First-principles data

formula	space group	method	formation energy [eV/atom]
ZnCdSi2P3As	P1, triclinic	PBEsol	-0.22
Ta3W5	I-4m2, tetragonal	BEEF-vdW	-0.08